rVV10 gives Te<sub>S</sub> (next to 2 Sn and 1 Ta) in monoclinic Sn<sub>3</sub>TaS<sub>4</sub>Se<sub>4</sub> [P2/m, No. 10] (1/8 substitution) a DOS within ~0.4 eV of E<sub>F</sub> of 0.227 states/eV per atom.
optB88-vdW gives Ti4WGe3 [I4/mcm] a DOS within ~0.4 eV of E<sub>F</sub> of 0.774 states/eV per atom.